Calculated properties

Fe3Co4Pt3 [P3m1] | LDA | net magnetic moment: 1.51 μB per atom
CoNi4Al5 [P3m1] | LDA | net magnetic moment: 0.09 μB per atom
FeCoPd6 [P4/mmm] | HSE | net magnetic moment: 0.98 μB per atom
Ta5VPt2 [P-4m2], spins ferromagnetic | GGA-PBEsol | net magnetic moment: 0.06 μB per atom
Pb2CoWO6 [C2/m] | TASK | net magnetic moment: 0.30 μB per atom
DyCoAl2 [Cmcm] | PBEsol+U | net magnetic moment: 1.29 μB per atom
Mg3MnO4 [Cmmm] | LDA+U | net magnetic moment: 0.00 μB per atom
Ba2UNiO6 [Fm-3m] | HSE | net magnetic moment: 0.20 μB per atom
SrAg2IrF8 [P2/m], on the lattice of BaAg2IrF8 | r²SCAN | net magnetic moment: 0.08 μB per atom
Sc2CrAuC [Cmmm], spins parallel | GGA-PBEsol | net magnetic moment: 0.34 μB per atom
Fe2WMoS8 [Imm2] | rev-vdW-DF2 | net magnetic moment: 0.21 μB per atom
Ti2MnFe [P4/mmm], P4/mmm order with 67% unlike pairs | GGA-PBEsol | net magnetic moment: 0.10 μB per atom
GdBi2O4Cl [P4/mmm] | LDA (VWN) | net magnetic moment: 0.88 μB per atom
BaV2SnO6 [P4/mmm] | TASK | net magnetic moment: 0.20 μB per atom
Ba2CoNiSb2 [P-6m2] | HSE | net magnetic moment: 0.36 μB per atom
TlErS2 [P6_3/mmc] | TASK | net magnetic moment: 0.75 μB per atom